Calculated properties

With transition-state theory on r2SCAN+rVV10, we obtain for the reaction Mo(NtBu)2(NMe2)2 → Mo(NtBu)2(NMe2)* + NMe2* (Mo(NtBu)2(NMe2)2 = bis(tert-butylimido)bis(dimethylamido)molybdenum) at a full inhibitor layer of butylphosphonic acid (bound by BuPO3H2 → PC4H10O3* + ½ H2; 5.4 per nm²), less one molecule per cell, on clean W(110) surface (1.48 nm² surface unit cell, gas-phase pressure of 10 Pa) (remark: not checked against measurements; from a constrained structure, not a true saddle; its electronic state is in doubt; the inhibitors move aside, over an unknown barrier; the reference layer relaxed to a lower form; with estimated vibrations) a base-10 logarithm of the Arrhenius A factor for reaction from the adsorbed precursor state in s⁻¹ at 250 °C of 9.3 and a log10[k(250 °C)/s⁻¹] for the adsorbed precursor state reacting of -80.9.

With HSE06, we obtain for H interstitial near Si3N4 on both polar faces of GaN (5.4 Å into the GaN from interface 2, the N face, (000-1), of GaN against Si3N4, bonded to 1 Ga + 1 N at charge +1, bonded to 3 Ga at charge -1) (remark: one site in one model; the H stays a proton, with its electrons on the stack's own atoms; this method missed its lab check) an isotropic hyperfine coupling constant A_iso of the 69Ga nucleus with the most spin density, charge state 0 of 1816.6 MHz.

With RPBE + transition-state theory with r2SCAN vibrations, we obtain for paired Pd and Al vacancies in AlPd [No. 198] (remark: the same calculation in r2SCAN missed its lab check on diffusion in compounds) a log10 Dd (Dd in cm²/s, diffusivity of the defect itself, T = 300 °C) of -9.3.

With r2SCAN+rVV10, we obtain for F2 on unpassivated, bare Ru(0001) (coverage 0.99 per nm², reacted: split into 2 × F (on Ru), 1 F-F bond opened) an E_ads,nl (nonlocal dispersion part of the adsorption energy) of -0.17 eV.

With optB88-vdW//rev-vdW-DF2, we obtain for the reaction CH3CH2CH2* → CH3CHCH2* + H* on Rh(111) (remark: not checked against measurements) a reaction energy at infinite separation of the adsorbed species of -0.44 eV.

With B2GP-PLYP-D3(BJ)//ωB97X-D3(BJ), we obtain for the gas-phase ion-pair formation e⁻ + WO2(NMe2)2 → WO2(NMe2)⁻ + NMe2⁺ + e⁻ (remark: not checked against measurements; a ground state's spin is unsure; the ion is taken intact, though it has a lower isomer) a thermochemical onset at 0 K of 11.12 eV.

Calculations on F on O's site in amorphous In-Ga-Zn oxide (In:Ga:Zn = 1:3:2) (at an O site originally bonded to Ga at 1.85 Å, Ga at 1.87 Å, Ga at 1.89 Å, Fermi level at the conduction band minimum, against ½F2 and ½O2) with r²SCAN (remark: a learned potential made the glass; not checked against measurements; one site in one model; the ion has left its site, so it's more like an interstitial near a neutral vacancy) yield a formation energy of the defect in the -1 charge state of 1.25 eV.

Calculations on an O atom (bonded to 4 In; 3.18 Å from the defect) at an O vacancy (charge 0; the missing O was bonded to 4 In; nearest metals In at 1.9 Å, In at 2.1 Å, In at 2.2 Å, In at 2.6 Å and In at 3.6 Å) in amorphous indium gallium oxide with an atomic In:Ga ratio of 2:1 with r²SCAN (remark: not checked against measurements; a learned potential made the glass; it may ionize in a larger cell; with the core hole its sign may differ) yield an initial-state O 1s core-level shift (CLS) from the mean O binding energy in the defect-free film of 0.47 eV and an initial-state oxygen 1s core-electron binding energy minus that of the same atom without the defect of -0.04 eV.

With rev-vdW-DF2, we obtain for Mo(CO)2(ads) → Mo(CO)(ads) + CO(ads) on N-covered Mo(110), initial N coverage 10.7 atoms nm⁻² (1.12 nm² surface supercell) (remark: this method missed its lab check on clean surfaces' barriers; the layer has a lower arrangement that the search missed; the barrier may be too high, as the path starts above the reactants' lowest state; the surface itself rearranges; the layer rearranges into a higher form than its reference, and a lower one may exist; the clean surface's value is doubtful) an ETS(covered) − ETS(clean), both relative to the gas phase of 2.42 eV.

Calculations on an As interstitial in elemental silicon (Si) (charge 0, spin 1/2, about Cs symmetry, nucleus: Si with 1 As at 2.27 Å and 3 Si at 2.31 to 2.36 Å, 2.27 Å from the atom with the most spin) with PBEsol on HSE06 geometries (remark: the isotropic part lacks core polarization) yield a ²⁹Si a_iso of 6.23 MHz and a ²⁹Si dipolar hyperfine coupling T (A∥ = a_iso + 2T) of 0.48 MHz.

With r²SCAN, we obtain for N on O's site in amorphous In2O3 (at an O site originally bonded to In at 2.17 Å, In at 2.18 Å, In at 2.29 Å, In at 2.37 Å, Fermi level at the conduction band minimum, against ½N2 and ½O2) (remark: a learned potential made the glass; not checked against measurements, and a related check on crystals missed; a single hole may be bound too weakly; one site in one model) a formation energy of the defect in the 0 charge state of 4.71 eV.

Calculations on dissociative electron capture by gaseous BaF2 to give BaF + F⁻ with ωB97M-V//ωB97X-D3(BJ) (remark: not checked against measurements) yield a thermochemical onset at 0 K of 2.77 eV.

With r²SCAN, we obtain for wurtzite Al0.75Sc0.25N with Ga on 16.7% of the cation sites ((0001) film at +3% biaxial strain, one quasi-random Al28Sc12Ga8N48 cell, single domain) (remark: the same calculation in r2SCAN+rVV10 missed its lab check) a d33,f (clamped film, out-of-plane) of 14.29 pm/V.

With DD-PBE0 + transition-state theory with r2SCAN prefactors, we obtain for oxygen vacancy in amorphous In–Ga–O (In:Ga = 1:1) (simulation cell of 180 atoms, sample ID 1) (remark: a learned potential made the glass; not checked against measurements) an activation energy Ea for diffusion of the defect with charge +2 between 100 and 400 °C of 1.53 eV and a log10 of the diffusion pre-exponential factor D0 in cm²/s, charge state +2, 100 to 400 °C of -1.5.

Calculations on an O atom (neighbours Zn at 2.00 Å (which has 4 O), Zn at 2.03 Å (5 O), Zn at 2.04 Å (4 O), In at 2.19 Å (5 O); 2.38 Å from the defect) with the most spin in its sphere at interstitial H (charge 0; as H on metal; nearest metals Zn at 1.7 Å, Zn at 1.8 Å, Zn at 2.5 Å, Zn at 3.1 Å and In at 3.3 Å) in amorphous indium zinc oxide with an atomic In:Zn ratio of 1:2 with r²SCAN (remark: a learned potential made the glass; the structure isn't a minimum in HSE06; this form is never the stable one in HSE06) yield a site-projected s spin magnetisation (PAW sphere) of 0.004 electrons and an α minus β p-electron population in the atom's PAW sphere of 0.155 electrons.

Calculations on a free pair of neutral scandium and bismuth atoms (collision: head-on, energy: CM frame, electronic state: lowest found) with scalar-relativistic r2SCAN (remark: not checked against measurements) yield a classical turning point at 300 eV of 0.903 Å, a classical turning point at 1000 eV of 0.652 Å and a classical turning point at 3000 eV of 0.4612 Å.

With r2SCAN+rVV10//rev-vdW-DF2, we obtain for dissociation of adsorbed O2 into 2 adsorbed O atoms on Al/Co-terminated CoAl(110) (remark: the same calculation in rev-vdW-DF2 missed its lab check; it probably has a faster way to split; the slab's lower magnetic state isn't used) a forward barrier Ea,fwd, referenced to the adsorbed reactant of 0.09 eV and a transition-state level on the energy profile, with the gas-phase reactant as zero of -2.07 eV.

Calculations on the gas-phase protolysis Ir(CH2CHCH2)(CO)3 + HCOOH → Ir(HCOO)(CO)3 + CH3CHCH2 with PBE0-D3(BJ)//ωB97X-D3(BJ) (remark: the same calculation in ωB97M-V missed its lab check on activation energies) yield an activation enthalpy at 298 K relative to the separated reactants on the singlet surface of 91.7 kJ mol⁻¹.

With HSE06 on r2SCAN geometries, we obtain for aluminium arsenide (AlAs) [No. 216] (tensile loading in the [110] direction, uniaxial stress state) (remark: the same calculation in r2SCAN missed its lab check) an ideal tensile strength (ITS) estimate at the critical strain from r2SCAN of 16.2 GPa.

Calculations on the (10-10)-oriented 180° domain wall in AlN with the wurtzite structure ((10-10) inversion domain boundary, IDB* structure, εxx = εyy = +5% with z ∥ c) with r2SCAN+rVV10 (remark: not checked against measurements; small changes of the gap are unreliable) yield a computed bandgap energy (of a single domain, on the supercell's k-mesh) of 3.9 eV, a computed bandgap energy (with the walls, on the supercell's k-mesh) of 3.8 eV, a valence-band edge shift with respect to the single domain of 0.06 eV and a CBM relative to the single-domain CBM of -0.03 eV.

With r²SCAN, we obtain for zinc blende ZnO with Mg on 25% of the cation sites (stress-free, one quasi-random Zn36Mg12O48 cell) (remark: not checked against measurements) an energy relative to the wurtzite-type (B4) structure of 25.2 meV per formula unit.

With rev-vdW-DF2, we obtain for cyclo-C(CCH)CHCHCHCH_ads at the Al/Ir-terminated IrAl(110) surface an adsorbate net charge from Bader charge analysis of -1.07 e, a ΔΦ_ads at an area of 1.02 nm² per adsorbate of -0.84 eV and a highest unscaled harmonic adsorbate frequency ω_max of 3140 cm^-1.

Calculations on a free pair of neutral calcium and zinc atoms (lowest-energy electronic solution found, vs. two non-interacting atoms) with scalar-relativistic PBE0 (remark: not checked against measurements) yield a pair interaction energy at an interatomic distance of 0.2 Å of 11103.5 eV, a pair interaction energy at an interatomic distance of 0.25 Å of 6778.3 eV, a pair interaction energy at an interatomic distance of 0.3 Å of 4361.8 eV, a pair interaction energy at an interatomic distance of 0.35 Å of 2958.3 eV, a pair interaction energy at an interatomic distance of 0.4 Å of 2103.0 eV and a pair interaction energy at an interatomic distance of 0.45 Å of 1542.0 eV.

With HSE06 (partly with r2SCAN force constants) + T-matrix and Boltzmann transport, we obtain for a Mg interstitial in c-boron monoarsenide (q = +2, n_def = 1 × 10²⁰ cm⁻³, no scattering by free carriers) (remark: the same calculation in r2SCAN missed its lab check on dopants that give free carriers; from a small supercell, whose images affect the defect strongly) a κph at 300 K for a 20 nm phonon-boundary scattering length of 17.8 W/m-K, a κph at 300 K for a 100 nm phonon-boundary scattering length of 45.4 W/m-K and a κph at 300 K for a 1000 nm phonon-boundary scattering length of 99.5 W/m-K.

Calculations on the gas-phase dissociative ionization e⁻ + GeH3(iBu) → GeH3⁺ + iBu + 2 e⁻ with r2SCAN-D4//ωB97X-D3(BJ) (remark: not checked against measurements) yield a thermochemical onset at 0 K of 11.08 eV.

With PBE0-D3(BJ)//ωB97X-D3(BJ), we obtain for the gas-phase dissociative electron attachment e⁻ + SiCl3(NMe2) → SiCl2(NMe2)⁻ + Cl (remark: not checked against measurements) a thermochemical onset at 0 K of 2.47 eV.

Calculations on SiH3Cl adsorbed on SiOCH model surface of methylated a-SiO2 (2.8 Si-CH3/nm², 1.4 OH/nm²) (1.45 nm² surface unit cell) with transition-state theory on ωB97M-V//r2SCAN+rVV10 (remark: not checked against measurements; one patch of a glass that a learned potential made; the slab may have a lower form) yield a molecular desorption activation energy from the local Arrhenius slope at 250 °C of 0.36 eV, a 150 °C rate constant for desorption as the intact molecule, as log10(k/s⁻¹) of 11.0, a 250 °C rate constant for desorption as the intact molecule, as log10(k/s⁻¹) of 11.8, a 350 °C rate constant for desorption as the intact molecule, as log10(k/s⁻¹) of 12.3 and a 450 °C rate constant for desorption as the intact molecule, as log10(k/s⁻¹) of 12.7.

Calculations on a free pair of neutral helium and thallium atoms (lowest-energy electronic solution found, vs. two non-interacting atoms) with scalar-relativistic ωB97M-V (remark: not checked against measurements; lacks spin-orbit coupling, which matters here) yield a pair interaction energy at an interatomic distance of 1.2 Å of 12.32 eV, a pair interaction energy at an interatomic distance of 1.3 Å of 8.429 eV, a pair interaction energy at an interatomic distance of 1.4 Å of 5.832 eV, a pair interaction energy at an interatomic distance of 1.5 Å of 4.073 eV, a pair interaction energy at an interatomic distance of 1.6 Å of 2.863 eV and a pair interaction energy at an interatomic distance of 1.8 Å of 1.426 eV.

With r2SCAN+rVV10//rev-vdW-DF2, we obtain for SiH2F2(a) → SiHF2(a) + H(a) on CoSi(100)-Co/Si (remark: not checked against measurements; the slab's lower magnetic state isn't used) a reaction energy at infinite separation of the adsorbed species of -0.34 eV.

Calculations on Si–O bond cleavage by HCl in the low-k organosilicate cluster model Si(CH3)3-OSiH3 in aqueous solution (explicit solvation by 3 extra waters, 1 molar etchant in preassociated form, direct channel, not via an adduct) with r2SCAN-D4/SMD//B3LYP-D4 (remark: this method missed its lab check) yield a relative Gibbs energy of the pre-reactive complex (25 °C, separated reactants as zero) of 25.7 kJ mol⁻¹, a Gibbs energy at 25 °C of the activated complex (formation of Si–Cl, rupture of Si–O, 2 hydrogen transfers) taking the separated reactants as zero of 100.2 kJ mol⁻¹ and a Gibbs free energy of the product complex relative to the separated reactants at 25 °C of 53.4 kJ mol⁻¹.

Calculations on AlPd2Sr2 [No. 43] (DFT-r2SCAN optimised structure, c0 < a0 < b0) with r²SCAN yield a G/A (ballistic) across (001) of 0.196 ×10¹⁵ S/m², a G/A (ballistic) across (100) of 0.222 ×10¹⁵ S/m², a G/A (ballistic) across (010) of 0.302 ×10¹⁵ S/m², a G/A (ballistic) across (110) of 0.249 ×10¹⁵ S/m², a G/A (ballistic) across (101) of 0.209 ×10¹⁵ S/m² and a G/A (ballistic) across (011) of 0.218 ×10¹⁵ S/m².

With RPBE on rescaled rev-vdW-DF2 geometries, we obtain for substitutional Ti at the Rh site 2.3 Å below the Al/Rh-terminated RhAl(110) surface (remark: the same calculation in rev-vdW-DF2 missed its lab check on pure metals) a Ti_Rh defect formation energy with chemical potentials from solid Ti and solid Rh of 1.50 eV and a segregation energy ΔE_seg referenced to a like site 4.3 Å beneath the surface (negative values favour this site) of -0.82 eV.